DFT results

| compound | symmetry | case | measured | functional | remark | electron effective mass [m_e] |
|---|---|---|---|---|---|---|
| C14H4S12 | #2 | - | - | r2SCAN+D3(BJ) | doubtful | 2.43 |
| Sc2Ge2O7 | #12 | at a pressure of 9 GPa | - | hybrid DFT (HSE06) | - | 0.53 |
| Ne | #229 | - | Ne (solid, Fm-3m): electron mass = 0.5 m_e (from Wannier series of CH3I impurity, impurity exciton spectra) | GLLB-SC | - | 0.84 |
| Al5As3Se3 | #25 | - | - | DFT (r2SCAN) | doubtful | 0.34 |
| NaAgTlAlS4 | #82 | at the lattice parameters of CuAgTlAlS4 | - | mBJ | - | 0.53 |
| ZnS | #186 | at a pressure of 2.5 GPa | ZnS (hexagonal (C6v)) at ambient pressure: electron mass = 0.28 m_e (single crystal) | DFT-PBEsol | - | 0.17 |
| ZrTeFI | #160 | - | - | r2SCAN+rVV10+SOC | - | 1.25 |
| SnBr4 | #15 | at a pressure of 8 GPa | - | DFT (r2SCAN) | - | 0.44 |
| C16H2Br2F10N4 | #2 | at a pressure of 2 GPa | - | AM05 | doubtful | 8.75 |
| AgAl2AsSe2 | #119 | - | - | DFT (r2SCAN) | - | 0.19 |
| tetragonal SrSnO3 | I4/mcm | -3.6% uniaxial strain along [110] | - | AM05 | - | 0.30 |
| MgZnSi2P4O16 | #12 | - | - | DFT (r2SCAN) | - | 0.51 |
| SnAt2 | #166 | - | - | r2SCAN+rVV10 | - | 0.20 |
| Cu3VSSe3 | #160 | - | - | HSE12s | - | 2.23 |
| BeAg2F4 | #121 | - | - | DFT-PBEsol | - | 0.55 |
| Cs2InBiBr6 | #225 | - | - | TASK | - | 0.23 |
| Cd4Te3Se | P-43m | -0.8% biaxial strain in the (001) plane | - | DFT-PBEsol | - | 0.05 |
| Rb2PdH6 | #225 | (001) plane strained biaxially by +1% | - | mBJ | doubtful | 1.11 |
| chloranil (C6Cl4O2) | - | at a pressure of 1.5 GPa | - | vdW-DF-C09 | - | 2.10 |
| C5FeO5 | #15 | - | - | TASK | doubtful | 4.83 |
| Zn6MnO8 | #225 | - | - | DFT (r2SCAN) | - | 1.07 |
| Hf2N2O | C2/m | +2% biaxial strain in the (001) plane, other dimensions held | - | DFT-PBEsol | - | 1.13 |
| SrPb2Te3 | #164 | - | - | SCAN | - | 0.19 |
| SnPt2Se6 | #12 | +1% axial strain along [010] at fixed cross-section | - | r2SCAN+D3(BJ) | doubtful: a control may not isolate what it is meant to, or may not be quite as described | 0.43 |